Calculated properties

| formula | symmetry | system | functional | remark | result |
|---|---|---|---|---|---|
| Sr2PdAg3Sb4 | P-4m2, No. 115 | substitutional nickel impurity at the silver site (Ni_Ag) (5-fold site), x_Ni = 6.67% | N12 | - | density of states within about 0.4 eV of the Fermi energy 0.407 states/eV per atom |
| L12 TiIr3 | - | substitutional manganese impurity at the titanium site (Mn_Ti), 1 of 8 replaced | HSE06 hybrid DFT | - | density of states within about 0.4 eV of the Fermi energy 0.580 states/eV per atom; spin polarisation in the vicinity of the Fermi level 11.52 %; total magnetic moment per cell 2.841 μ_B; maximum spin magnetic moment on a single atom 4.085 μ_B |
| NiCu2Sn4 | R-3m, No. 166 | substitutional iron impurity at the copper site (Fe_Cu), 1 of 8 replaced | r2SCAN meta-GGA | - | density of states within about 0.4 eV of the Fermi energy 0.393 states/eV per atom; spin polarisation in the vicinity of the Fermi level -3.35 %; total magnetic moment per cell 2.686 μ_B; maximum spin magnetic moment on a single atom 2.612 μ_B |
| PdPtSn | P-62m, No. 189 | - | HSE12s | doubtful | density of states within about 0.4 eV of the Fermi energy 0.223 states/eV per atom |
| Ti6WIr5 | Cmmm, No. 65 | neutral iridium vacancy (V_Ir) (site 2 of 3), 36-atom supercell | DFT-LDA | - | density of states within about 0.4 eV of the Fermi energy 0.773 states/eV per atom |
| Ba2ScSnO6 | Fm-3m, No. 225 | substitutional hafnium impurity at the tin site (Hf_Sn), 1 of 4 replaced | r2SCAN meta-GGA | - | density of states within about 0.4 eV of the Fermi energy 0.723 states/eV per atom |
| Sc5TiAs6 | C2/m, No. 12 | - | HSE03 | - | density of states within about 0.4 eV of the Fermi energy 0.243 states/eV per atom |
| Mn4CrO8 | C2/m, No. 12 | substitutional zinc impurity at the manganese site (Zn_Mn) (site 2 of 3), 1 of 8 replaced | r2SCAN meta-GGA | not the ground state | density of states within about 0.4 eV of the Fermi energy 0.118 states/eV per atom; total magnetic moment per cell 31 μ_B; maximum spin magnetic moment on a single atom 4.241 μ_B |
| Ba3ScNb2O9 | P-3m1 | La substituting for Ba (site 2 of 2), 1 in 6 | DFT (PBEsol) | - | density of states within about 0.4 eV of the Fermi energy 0.248 states/eV per atom |
| Sc5Sb4Se | Immm | neutral Sc interstitial, 30-atom cell | r2SCAN meta-GGA | - | density of states within about 0.4 eV of the Fermi energy 0.470 states/eV per atom |
| Ba2HfNbO6 | Fm-3m | - | HSE03 | - | density of states within about 0.4 eV of the Fermi energy 0.211 states/eV per atom |
| WRuIr2O8 | Cmm2, No. 35 | neutral oxygen vacancy (V_O) (site 2 of 4), 24-atom supercell | r2SCAN+rVV10 | - | density of states within about 0.4 eV of the Fermi energy 0.436 states/eV per atom |
| Cu9GaAl2 | P4/mmm, No. 123 | - | r2SCAN meta-GGA | - | density of states within about 0.4 eV of the Fermi energy 0.279 states/eV per atom |
| HfCuSn | P63mc, No. 186 | - | r2SCAN meta-GGA | - | density of states within about 0.4 eV of the Fermi energy 0.340 states/eV per atom |
| Nb3SiN | Cmcm, No. 63 | neutral nitrogen vacancy (V_N), 30-atom supercell | r2SCAN+SOC | - | density of states within about 0.4 eV of the Fermi energy 0.441 states/eV per atom |
| Ti3Pt | Pm-3n, No. 223 | - | optB88-vdW | - | density of states within about 0.4 eV of the Fermi energy 1.264 states/eV per atom |
| TiPd7Cu4 | P-3m1 | In substituting for Pd (next to 4 Cu, 7 Pd and 3 Ti), 3.57% In | BEEF-vdW | - | density of states within about 0.4 eV of the Fermi energy 0.637 states/eV per atom |
| Rh3NiAl4 | P4/mmm, No. 123 | neutral antisite aluminum on the nickel sublattice (Al_Ni), 32-atom supercell | DFT (PBEsol) | - | density of states within about 0.4 eV of the Fermi energy 0.331 states/eV per atom |
| Pd4Ag | R-3m, No. 166 | neutral silver vacancy (V_Ag), 35-atom supercell | HSE06 hybrid DFT | - | density of states within about 0.4 eV of the Fermi energy 1.034 states/eV per atom |
| In6Sn7 | R-3m | - | TASK | - | density of states within about 0.4 eV of the Fermi energy 0.431 states/eV per atom |
| Ta2NbWSi8 | P2/m | neutral Nb-on-Ta antisite (site 2 of 2), 24-atom cell | HSE06 hybrid DFT | - | density of states within about 0.4 eV of the Fermi energy 0.215 states/eV per atom |
| In2Al | Fddd, No. 70 | - | r2SCAN+rVV10 | doubtful | density of states within about 0.4 eV of the Fermi energy 0.381 states/eV per atom |
| ordered Hf0.5Ti0.5Te2 | Imma, No. 74 | substitutional niobium impurity at the hafnium site (Nb_Hf), 1 of 4 replaced | DFT (PBEsol) | - | density of states within about 0.4 eV of the Fermi energy 0.500 states/eV per atom |
| HfTa2NbC4 | Pmm2, No. 25 | - | DFT-LDA | - | density of states within about 0.4 eV of the Fermi energy 0.318 states/eV per atom |